Computed values

1. amorphous Si3N4 surface with 4.3 NH2 nm⁻² and 4.3 NH nm⁻², reaction N-H* + Hf(NEtMe)4 → N-Hf(NEtMe)3* + HNEtMe (Hf(NEtMe)4 = tetrakis(ethylmethylamido)hafnium) at a full inhibitor layer of acetylacetone (enol) (bound by Hacac + NH2* → C5H7O2* + NH3; 3.4 per nm²), less one molecule per cell,, 1.16 nm² surface unit cell: ωB97M-V//r2SCAN+rVV10 (remark: not checked against measurements; from a constrained structure, not a true saddle; its edge-sharing tetrahedra may be unusually reactive; one patch of a glass that a learned potential made; the slab has a lower form) ΔE‡ relative to the separated reactants 1.21 eV, transition-state energy difference between the inhibited and uninhibited surfaces (inhibited − uninhibited, each at its best site) 2.02 eV
2. W (110), bare, reaction [C4H12NSi]* + Mo(NMe2)4 → NMe2* + [C4H12NSi]Mo(NMe2)3* (Mo(NMe2)4 = tetrakis(dimethylamido)molybdenum) at a full inhibitor layer of bis(dimethylamino)dimethylsilane (bound by SiMe2(NMe2)2 → SiC4H12N* + C2H6N*; 1.3 per nm²), 1.48 nm² surface unit cell: rev-vdW-DF2//r2SCAN+rVV10 (remark: not checked against measurements; from a constrained structure, not a true saddle) ΔE‡ relative to the separated reactants 3.30 eV, reaction barrier from the adsorbed state 3.87 eV
3. α-cristobalite SiO2(101) with 4.9 single silanols per nm², reaction O-SiH(NMe2)2* + OH → O-Si(NMe2)2(OH)* + H (ligand's substitution by a radical; following O-H* + SiH(NMe2)3 → O-SiH(NMe2)2* + HNMe2; the grafted Si is bonded to one O of the surface), 1.63 nm² cell: rev-vdW-DF2//r2SCAN+rVV10 (remark: not checked against measurements; a higher saddle may lie on the way; depends on whether the radical takes a hydrogen bond) ΔETS with reactants at infinite separation as reference -1.78 eV, reverse barrier height with respect to the products in their adsorbed state 0.00 eV, energetic span of the reaction path, desorption included (largest rise from any state to a later one) 0.27 eV
4. Ru (0001), bare, reaction Ru(cymene)(chd) → C16H21Ru* + H* (by C-H scission; Ru(cymene)(chd) = (1,3-cyclohexadiene)(p-cymene)ruthenium), 1.01 nm² surface unit cell: r2SCAN+rVV10 (remark: this method missed its lab check on barriers; a higher saddle may lie on the way; crowded by its periodic images) ΔE‡ relative to the separated reactants -2.37 eV
5. amorphous Al2O3 with 7.2 OH per nm², reaction O-[C2H6ClSi]* + MoCl5 → O-MoCl4* + [C2H6ClSi]Cl at a full inhibitor layer of dichlorodimethylsilane (bound by SiMe2Cl2 + H* → SiC2H6Cl* + HCl; 3.6 per nm²), 1.11 nm² cell: optB88-vdW//r2SCAN+rVV10 (remark: not checked against measurements; from a constrained structure, not a true saddle; one patch of a glass that a learned potential made; the slab has a lower form) ΔE‡ relative to the separated reactants 2.73 eV, reaction barrier from the adsorbed state 3.40 eV
6. bare Mo(110), reaction TaCl5 → TaCl4* + Cl* at a full inhibitor layer of butanethiol (bound by BuSH → C4H9S* + ½ H2; 5.9 per nm²), 1.54 nm² cell: r2SCAN+rVV10 (remark: not checked against measurements; its electronic state is in doubt; the inhibitors move aside, over an unknown barrier; the top may be a constrained point on the way into the layer) ΔE‡ relative to the separated reactants 2.32 eV
7. pristine TiN(100), reaction [C2H3O2]* + Ru(chd)(CO)3 → [C2H3O2]Ru(chd)(CO)2* + CO (Ru(chd)(CO)3 = tricarbonyl(1,3-cyclohexadiene)ruthenium) at a full inhibitor layer of acetic acid (bound by AcOH → C2H3O2* + ½ H2; 5.6 per nm²), less one molecule per cell,, 1.78 nm² surface unit cell: optB88-vdW//r2SCAN+rVV10 (remark: not checked against measurements; from a constrained structure, not a true saddle; its electronic state is in doubt) ΔE‡ relative to the separated reactants 1.98 eV, reaction barrier from the adsorbed state 3.38 eV
8. bare Cu(111), reaction Ru(tmm)(CO)3 → Ru(tmm)(CO)2* + CO* (Ru(tmm)(CO)3 = tricarbonyl(trimethylenemethane)ruthenium) at a full inhibitor layer of pyridine (bound by pyridine → C5H4N* + ½ H2; 4.7 per nm²), less one molecule per cell,, 1.48 nm² cell: r2SCAN+rVV10 (remark: not checked against measurements; an unconfirmed saddle; the inhibitors move aside, over an unknown barrier) ΔE‡ relative to the separated reactants 0.97 eV, reaction barrier from the adsorbed state 1.56 eV, transition-state energy difference between the inhibited and uninhibited surfaces (inhibited − uninhibited, each at its best site) 1.72 eV